[revTPSS] AuCuIn2Te4 [No. 121], Hg_Au defect, site fraction 1/5 (remark: doubtful: it includes the strain energy of another functional's geometry): ΔE_sub = -0.08 eV
[HISS] Cu2RhSe4 [No. 10], N_i^{×} defect, 28 atoms per supercell: near-Fermi-level density of states (DOS, window half-width ≈ 0.4 eV) = 0.272 states/eV per atom
[PBEsol] MnV2Co6Ge3 [No. 71]: compression modulus = 223 GPa
[PBEsol] MgPd4Sb [No. 12], V_Mg^{×} defect, 36 atoms per supercell: near-Fermi-level density of states (DOS, window half-width ≈ 0.4 eV) = 0.421 states/eV per atom